Crystal, Symmetry, System, Method, Remark, Result, lab value
TaCoGe, P4/nmm, -0.75% uniaxial strain along [001], r2SCAN-L, -, density of electronic states g(E) within roughly 0.2 eV on either side of the Fermi level 0.402 states/eV per atom, -
CGa₂Ru₂Y, P4/mmm, -, BLYP, -, density of electronic states g(E) within roughly 0.2 eV on either side of the Fermi level 0.529 states/eV per atom, -
Ag2CuSiTe4, I-42m, -, r²SCAN, -, density of electronic states g(E) within roughly 0.2 eV on either side of the Fermi level 0.503 states/eV per atom, -
CuIn₄SSb₄, R3m, fixed CdIn₄Sb₄S cell, AM05, -, density of electronic states g(E) within roughly 0.2 eV on either side of the Fermi level 0.553 states/eV per atom, -
La₃SSb₂, P-3m1, -, r²SCAN, -, "density of electronic states g(E) within roughly 0.2 eV on either side of the Fermi level 0.362 states/eV per atom; polarization-averaged intraband plasma energy 2.857 eV; free-carrier plasma energy in the ab plane 3.118 eV; bare c-axis plasma frequency ωp,c 2.246 eV; ρ0λ averaged over transport directions 32.40 10⁻¹⁶ Ω m²; (ρλ)_ab 27.44 10⁻¹⁶ Ω m²", -
AlAsGa₃N₃, P3m1, "[1-100], [11-20] shear strain component = +3.6%", mTASK, -, density of electronic states g(E) within roughly 0.2 eV on either side of the Fermi level 0.066 states/eV per atom, -
Ag₈CuNi, Cmmm, +1.5% (001) biaxial strain, HSE06, -, density of electronic states g(E) within roughly 0.2 eV on either side of the Fermi level 0.238 states/eV per atom; E_strain 2.057 meV atom⁻¹; average in-plane stress (tensile positive) 1.274 GPa, -
TaSi2C3, P3m1, -, HSE06, -, density of electronic states g(E) within roughly 0.2 eV on either side of the Fermi level 0.262 states/eV per atom, -
AgAu₂Cu₂, C2/c, +0.75% (001) biaxial strain, HSE06, -, density of electronic states g(E) within roughly 0.2 eV on either side of the Fermi level 0.229 states/eV per atom; E_strain 0.898 meV atom⁻¹; average in-plane stress (tensile positive) 1.165 GPa, -
D022-Mn3Ga, I4/mmm, -, LDA, -, density of electronic states g(E) within roughly 0.2 eV on either side of the Fermi level 0.743 states/eV per atom; ⟨vF⟩ 2.875 10⁵ m/s; degree of spin polarisation around EF -62.39 %; maximum local spin moment 3.453 Bohr magnetons, "ordered moment 3.29 μB (D0_22, for Mn, 2b site, total magnitude, tilted 21 deg from c-axis, neutron diffraction)"
Au₂Ca₂PSb, P3m1, -, vdW-DF-cx, -, density of electronic states g(E) within roughly 0.2 eV on either side of the Fermi level 0.190 states/eV per atom, -
Nb₂RuTi, F-43m, under an applied pressure of 9 GPa, PBEsol, -, density of electronic states g(E) within roughly 0.2 eV on either side of the Fermi level 0.906 states/eV per atom; ⟨vF⟩ 4.573 10⁵ m/s, -
Rb2NaZnF6, Fm-3m, on the lattice of K2NaZnF6, WC, "doubtful: the average over energy may be far from the value at the Fermi level itself, and can even change the other way", density of electronic states g(E) within roughly 0.2 eV on either side of the Fermi level 0.843 states/eV per atom, -
Al2In2PAs3, C2/m, +2.4% biaxial strain in the (001) plane, SOGGA, -, density of electronic states g(E) within roughly 0.2 eV on either side of the Fermi level 0.395 states/eV per atom; E_strain 9.647 meV atom⁻¹; average in-plane stress (tensile positive) 3.267 GPa, -
Al₃Ni₂, I4/mmm, -, LDA, -, density of electronic states g(E) within roughly 0.2 eV on either side of the Fermi level 0.265 states/eV per atom, -
CuTi₃, Fm-3m, fixed Ti₃Ir cell, HSE06, "doubtful: the cells may be in different spin or electronic states, so their differences needn't come from the stated change", density of electronic states g(E) within roughly 0.2 eV on either side of the Fermi level 0.380 states/eV per atom, -
Ti2InC, P63/mmc, -, HSE06, -, density of electronic states g(E) within roughly 0.2 eV on either side of the Fermi level 0.225 states/eV per atom, -
CdMg₂OTe₂, C222, -, HSE06, -, density of electronic states g(E) within roughly 0.2 eV on either side of the Fermi level 0.021 states/eV per atom, -
Na2MoBr6, R-3, -, r2SCAN+rVV10, -, density of electronic states g(E) within roughly 0.2 eV on either side of the Fermi level 0.344 states/eV per atom; degree of spin polarisation around EF 100 %; maximum local spin moment 1.676 Bohr magnetons, -
Al₂BIr₆, Fm-3m, -, HSEsol+SOC, -, density of electronic states g(E) within roughly 0.2 eV on either side of the Fermi level 0.389 states/eV per atom, -
YPd2Al3, P6/mmm, -1.5% biaxial strain in the (10-10) plane, v2-sregTM, -, density of electronic states g(E) within roughly 0.2 eV on either side of the Fermi level 0.424 states/eV per atom, -
Cr3Si-type PtV₃, -, uniaxial [110] strain of +0.75%, r2SCAN+SOC, -, density of electronic states g(E) within roughly 0.2 eV on either side of the Fermi level 1.313 states/eV per atom; E_strain 0.633 meV atom⁻¹; axial stress under uniaxial loading (tensile positive) 1.984 GPa, -
AsGa₃N₃Sb, P3m1, -, LDA, -, density of electronic states g(E) within roughly 0.2 eV on either side of the Fermi level 0.114 states/eV per atom, -
Ga₂In₂N₅Ti, R3m, fixed In₂Ga₂AlN₅ cell, HSE06, -, density of electronic states g(E) within roughly 0.2 eV on either side of the Fermi level 0.075 states/eV per atom; degree of spin polarisation around EF 15.15 %; maximum local spin moment 0.457 Bohr magnetons, -